Task: estimate the HSE06 result for FeCo9Pd2 in P3m1.
Answer: calculated band gap 0.0 eV

Q: What does r2SCAN give for tetragonal Au2 In4 Sb1 in I4mm, no. 107?
A: The density of states within about 0.2 eV of the Fermi level is 0.385 states/eV per atom.

Q: What does MACE-MPA-0 (machine-learned potential) give for trigonal Fe1 Ir1 Ni6 in P-3m1, no. 164?
A: The energy of formation is 0.0 eV per atom.

Task: estimate the PBEsol result for rhombohedral Fe3 Sn2 in R-3m, no. 166 (-1.5% equibiaxial strain in (0001)).
Answer: strain normal to the (0001) plane 0.855 %